HSE06-D3(BJ)//r2SCAN+rVV10 gives the reaction Ru(dmbd)(CO)2* + H2 → Ru(dmbd)(CO)(H2)* + CO on Si(100)-(2×1), with one H on each dimer atom, carrying the product of Ru(dmbd)(CO)3 → Ru(dmbd)(CO)2* + CO (1.18 nm² supercell) (remark: not checked against measurements; other bonds change too) an activation barrier relative to the adsorbed state of 1.87 eV, a ΔE‡ relative to the separated reactants of 1.77 eV, a reaction energy from the separated reactants to the adsorbed products of 1.70 eV, a reaction energy including product desorption, relative to the separated reactants of 1.96 eV and a desorption energy E_des of the gas-phase product of 0.27 eV. optB88-vdW//r2SCAN+rVV10 gives bis(acetylacetonato)dicarbonylruthenium adsorbed on a full inhibitor layer of aniline (bound by aniline → C6H6N* + ½ H2; 4.5 per nm²) on clean TiN(100) (1.78 nm² supercell) (remark: not checked against measurements) an E_ads of the molecule (negative = bound) of -0.80 eV. transition-state theory on optB88-vdW//r2SCAN+rVV10 gives the reaction Co(iPr-amd)2 → C16H33CoN4* + H* (by C-H scission; Co(iPr-amd)2 = bis(N,N'-diisopropylacetamidinato)cobalt) on clean copper (111) surface (1.48 nm² periodic slab, gas held at 10 Pa) (remark: r2SCAN+rVV10 missed its lab check on sticking probabilities; a lower, reacted state exists) a common logarithm of the rate coefficient for the reverse process (per second) at 250 °C of 6.9 and a base-10 logarithm of the reactive sticking coefficient, 250 °C of -0.1. ωB97M-V//r2SCAN+rVV10 predicts that HfCl4 adsorbed on a full inhibitor layer of isopropanol (bound by iPrOH + OH* → C3H7O* + H2O; 5.0 per nm²) on amorphous HfO2 with 6.7 OH per nm² (1.19 nm² cell) (remark: not checked against measurements; one patch of a glass that a learned potential made) has an E_ads of the molecule (negative = bound) of -0.52 eV. rev-vdW-DF2//r2SCAN+rVV10 gives the reaction O-[C3H9Si]* + CoCp(CO)2 → O-Co(CO)2* + [C3H9Si]C5H5 (CoCp(CO)2 = dicarbonyl(cyclopentadienyl)cobalt) at a full inhibitor layer of (dimethylamino)trimethylsilane (bound by SiMe3(NMe2) + H* → SiC3H9* + C2H7N; 2.8 per nm²), less one molecule per cell, on amorphous SiO2 with 4.1 OH per nm² (1.45 nm² cell) (remark: not checked against measurements; from a constrained structure, not a true saddle; one patch of a glass that a learned potential made; the slab has a lower form) a ΔE‡ relative to the separated reactants of 3.61 eV and an activation barrier relative to the adsorbed state of 4.20 eV. RPBE//r2SCAN+rVV10 predicts that the reaction C3H4F3S* → C3H4F3* + S* at a full inhibitor layer of CF3C2H4SH (bound by CF3C2H4SH → C3H4SF3* + ½ H2; 5.7 per nm²) on clean ruthenium (0001) surface (1.57 nm² supercell) (remark: r2SCAN+rVV10 missed its lab check on layers' densities and losses; the products may lie far above their lowest places) has a reaction energy to the adsorbed products of 0.72 eV. rev-vdW-DF2//r2SCAN+rVV10 gives the reaction O-H* + MoO2Cl2 → O-MoO2Cl* + HCl at a full inhibitor layer of butylphosphonic acid (bound by BuPO3H2 → PC4H10O3* + H*; 2.8 per nm²) on wurtzite-structure (B4) CoO(0001) with 5.7 bridging OH per nm², standing in for the native oxide of cobalt (1.40 nm² supercell) (remark: not checked against measurements; an unconfirmed saddle; its electronic state is in doubt; this method nearly closes the oxide's gap) a ΔE‡ relative to the separated reactants of -0.18 eV, an activation barrier relative to the adsorbed state of 0.72 eV and a shift of the transition-state energy by the inhibitor, inhibited less uninhibited surface, each at its best site of 1.09 eV. optB88-vdW//r2SCAN+rVV10 predicts that the reaction Ru(EtCp)2 → C14H17Ru* + H* (by C-H scission; Ru(EtCp)2 = bis(ethylcyclopentadienyl)ruthenium) at a full inhibitor layer of butanethiol (bound by BuSH → C4H9S* + ½ H2; 6.1 per nm²), less one molecule per cell, on clean tungsten (110) surface (1.48 nm² supercell) (remark: not checked against measurements; an unconfirmed saddle; the reference layer relaxed to a lower form) has a ΔE‡ relative to the separated reactants of 0.81 eV, an activation barrier relative to the adsorbed state of 1.60 eV and a shift of the transition-state energy by the inhibitor, inhibited less uninhibited surface, each at its best site of 3.93 eV. optB88-vdW//r2SCAN+rVV10 predicts that the reaction O-H* + HfCl4 → O-HfCl3* + HCl at a full inhibitor layer of pyridine (bound by pyridine → C5H4N* + H*; 2.0 per nm²), less one molecule per cell, on amorphous MoO3 with 4.1 OH/nm² (model of the native oxide on Mo) (1.46 nm² supercell) (remark: not checked against measurements; a structure isn't fully relaxed; one patch of a glass that a learned potential made) has a reaction energy from the separated reactants to the adsorbed products of -1.57 eV. transition-state theory on ωB97M-V//r2SCAN+rVV10 gives the reaction Ru(PhEt)(Et-chd) → Ru(PhEt)* + Et-chd (Ru(PhEt)(Et-chd) = (1-ethyl-1,4-cyclohexadiene)(ethylbenzene)ruthenium) on pristine amorphous Al2O3 (1.11 nm² periodic slab, gas held at 10 Pa) (remark: r2SCAN+rVV10 missed its lab check on sticking probabilities; a higher saddle may lie on the way; a lower path may exist; crowded by its periodic images; includes a rearrangement of the surface; one patch of a glass that a learned potential made; the saddle may be that of another motion) an Arrhenius activation energy of the surface reaction starting from the adsorbed state at 250 °C of 1.87 eV and a log10 of the first-order rate constant for reaction of the adsorbed species, in s⁻¹, at 250 °C of -2.3. transition-state theory on r2SCAN+rVV10 predicts that the reaction MoCl5 → MoCl4* + Cl* at a full inhibitor layer of aniline (bound by aniline + OH* → C6H6N* + H2O; 3.3 per nm²), less one molecule per cell, on (0001) facet of hexagonal La2O3 bearing 10.0 hydroxyl (OH) groups per square nanometer (1.20 nm² periodic slab, gas held at 10 Pa) (remark: not checked against measurements; a surface atom is drawn up, over an unknown barrier; from a constrained structure, not a true saddle; other bonds change too; the slab has a lower form; the surface has many forms, and lower ones may exist; with estimated vibrations) has a base-10 logarithm of the reactive sticking coefficient, 400 °C of 0.0. transition-state theory on rev-vdW-DF2//r2SCAN+rVV10 gives the reaction MoCl5 → MoCl4* + Cl* at a full inhibitor layer of (dimethylamino)dimethyl(3,3,3-trifluoropropyl)silane (bound by SiMe2(C2H4CF3)(NMe2) → SiC7H15NF3* + ½ H2; 2.0 per nm²), less one molecule per cell, on clean molybdenum (110) surface (1.54 nm² periodic slab, gas held at 10 Pa) (remark: not checked against measurements; an upper limit; with estimated vibrations) a base-10 logarithm of the reactive sticking coefficient, 400 °C of 0.0.